{"formula": "monoclinic ordered Mg0.25Cd0.5Zn0.25S0.75Te0.25", "sg": "Pm, No. 6", "xc": "DFT (r2SCAN)", "bulk modulus B [GPa]": 57}
{"formula": "triclinic Hg4Mg2SeS5", "sg": "P1, No. 1", "xc": "PET-MAD-S 1.6 (machine-learned potential)", "bulk modulus B [GPa]": 54}